HSE06 run on NiPd5Ag2 in P2/m finished: net magnetic moment μ = 0.28 Bohr magnetons per atom